Simulation summary

* m-hafnium oxide, (Ta_Hf + S_O) complex, charge 0, spin 1/2, on the O site with 3 Hf at a mean 2.08 Å, about C1 symmetry, nucleus: Hf with 7 O at 2.04 to 2.23 Å, 3.49 Å from the atom with the most spin: hybrid DFT (HSE06) net spin on the atom (in its Voronoi cell) 0.005 electrons, net d spin on the atom (in its PAW sphere) 0.005 electrons
* rearranged form of bare monoclinic ZrO2(001), after adsorbing 5.6 HF per nm², reaction HF(g) → HF(surface, split or whole), 1.07 nm² cell: HSE06//r²SCAN+rVV10 (remark: not checked against measurements; a rebuilt layer, which a real surface needn't reach) mean reaction energy (from zero up to this coverage) -1.82 eV, mean reaction energy (from 2.8 per nm² up to this coverage) -1.55 eV
* 3C-silicon carbide, Au_Si defect, 3C polytype, charge -2, spin 1/2, about Cs symmetry, nucleus: Au with 4 C at 2.14 to 2.15 Å, part of the defect, 2.14 Å from the atom with the most spin: PBEsol on HSE06 geometries net spin on the atom (in its Voronoi cell) 0.193 electrons
* amorphous In-Zn oxide (In:Zn = 1:1), In atom (bonded to 6 O; 3.24 Å from the defect) at interstitial H (charge -1; as H on metal; nearest metals Zn at 1.6 Å, In at 1.9 Å, Zn at 2.2 Å, In at 3.2 Å and In at 3.2 Å): DFT (r2SCAN) (remark: not checked against measurements; a learned potential made the glass; usually not the lowest form at this charge; without the cell's charged background, about 0.2 eV higher per unit of positive charge; with the core hole its sign may differ) initial-state In 1s binding-energy shift (relative to its element's mean in the defect-free film) -0.28 eV, initial-state In 1s binding-energy shift (relative to the same atom without the defect) 0.00 eV
* SiH2Cl2* → SiH2Cl* + Cl* on the Si-terminated tetragonal WSi2(112) surface with 4.0 N(CH3)2/nm² preadsorbed, surface cell area 1.24 nm²: RPBE//rev-vdW-DF2 (remark: the barrier may be too high, as the path starts above the reactants' lowest state) reverse activation barrier from the separately adsorbed products 2.01 eV, energy of the transition state relative to the gas-phase reactant 2.32 eV, energy of the transition state less that on the clean surface, both relative to the gas 1.54 eV
* Sc in place of one Co atom 3.0 Å below the Co/Si-terminated CoSi(100) surface: r²SCAN+rVV10 on rescaled rev-vdW-DF2 geometries (remark: the same calculation in rev-vdW-DF2 missed its lab check on pure metals; the slab may have a lower magnetic state) segregation energy (from the like site 4.3 Å deep, negative if this site is favored) -1.01 eV
* one Sc atom on free-standing monolayer 1H-TaS2 with O in place of one S of the upper face: r²SCAN+rVV10 on rev-vdW-DF2 geometries (remark: not checked against measurements; noisy, as this method makes the sheet falsely magnetic) barrier to pass through the sheet from where it lands (from above) 4.16 eV, barrier to pass through the sheet from where it lands (from below) 3.71 eV
* substitutional Ru at a top-layer Si site of Ni/Si-terminated NiSi(010), lattice constants ordered b < a < c, ruthenium displaced from the site upon relaxation: RPBE on rescaled rev-vdW-DF2 geometries (remark: the same calculation in rev-vdW-DF2 missed its lab check on pure metals; a host atom moved far off its site) substitution energy (Ru taken from solid Ru, Si returned to solid Si) 1.54 eV, segregation energy (from the like site 5.0 Å deep, negative if this site is favored) -1.02 eV
* amorphous MgAl2O4, reaction Mg-O + HF → Mg-F + H-O of one molecule with one Mg-O bond, at one 1.96 Å bond picked for a low transition state, with the attacked Mg bonded to 5 O, and the leaving O to 2 Al and 1 Mg at angles of 109° and 133° to the bond: r²SCAN on r²SCAN+rVV10 geometries (remark: barely checked against measurements; a learned potential made the glass; other bonds change too; probably about 0.2 eV too low, to judge by coupled cluster on molecules; the search is unsure in glasses with a metal; the attacked bond doesn't fully break) transition-state energy (relative to the free gas and the empty glass) -0.17 eV
* uncoated AlN(10-10) substrate, ordered monolayer of the phosphonic acid C12H11O3P (R-PO(OH)2 → RPO3H* + H*, R = biphenyl-4-yl, H* on a surface anion), 1-molecule cell, 3.24 molecules/nm²: optB88-vdW on rev-vdW-DF2 geometries (remark: not checked against measurements; protons moved, so the layer isn't quite the equation's product) reaction energy per molecule (from the uncoated surface and the gas, negative if favourable) -7.59 eV
* aqueous conversion of [Ce(C7H4O3)(H2O)6]⁺ (square antiprismatic, doublet, ligand bound by 1 carboxyl O and 1 phenolic O) to [Ce(C7H4O3)(H2O)7]⁺ (capped square antiprismatic, doublet, ligand bound by 1 carboxyl O and 1 phenolic O), balanced by liquid water; ligand, in any protonation state: salicylate: PBE0-D3(BJ)/SMD//B3LYP-D4 with no outer waters (remark: not checked against measurements) standard Gibbs energy change at 25 °C 9.7 kJ/mol
* an O vacancy with added H near the interface of amorphous HfO2 on monolayer WS2, 1.1 Å into the amorphous HfO2 from interface 1: TASK (remark: one site in one model; shallow levels aren't counted; the passivant doesn't stay bonded at the defect; includes a wider rearrangement of the stack) stable charge across the gap of monolayer WS2 3 e
* ruthenium monosilicide (RuSi) [Pm-3m], Sn interstitial migration: DFT (r2SCAN) (remark: not checked against measurements) migration barrier (in all three dimensions) 3.18 eV, solution energy at the highest saddle (against bulk Sn) 11.68 eV
* Cu2O [Pn-3m], Re on Cu's site, with the pure elements as reservoirs: rev-vdW-DF2 with HSE06 band edges (remark: not checked against measurements) formation energy with Fermi level in mid gap 3.55 eV, most stable charge with Fermi level in mid gap 1 e
* amorphous In-Ga-Zn oxide (In:Ga:Zn = 2:3:1), O atom (bonded to 2 In and 1 Ga; 3.89 Å from the defect) at an O vacancy holding two H (charge +2; as one H on metal and a hydroxyl; the missing O was bonded to 1 In and 2 Ga; nearest metals Ga at 1.9 Å, In at 1.9 Å, Ga at 3.1 Å, Ga at 3.2 Å and Ga at 3.6 Å): LAK on r²SCAN geometries (remark: such values missed their lab check; a learned potential made the glass; includes a lasting rearrangement of the glass) quadrupole coupling C_Q of ¹⁷O 4.45 MHz
* attack of H3PO4(aq) that breaks the Si–N bond of Si(NH2)2(OH)-NHSiH3 (a cluster representing silicon nitride), +1 explicit H2O, [etchant] = 1 M, associative route: ωB97M-V/C-PCM//B3LYP-D4 (remark: this method missed its lab check) Gibbs energy of the reactant complex relative to the separated reactants (25 °C) -15.5 kJ/mol, Gibbs energy of the first intermediate relative to the separated reactants (adduct, 25 °C) -44.3 kJ/mol, Gibbs energy of the second transition state relative to the separated reactants (2 H transfers, 25 °C) -17.5 kJ/mol, Gibbs energy of the second intermediate relative to the separated reactants (adduct, 25 °C) -40.8 kJ/mol, Gibbs energy of the third transition state relative to the separated reactants (H transfer, 25 °C) -13.5 kJ/mol, Gibbs energy of the third intermediate relative to the separated reactants (adduct, 25 °C) -30.1 kJ/mol